Calculated properties

Task: estimate the DFT-HSE06 result for tetragonal LuLiF4.
Answer: computed lowest direct bandgap 10.07 eV
Experimentally, LuLiF4 (I41/a) has a band gap of 11.0 eV (scheelite).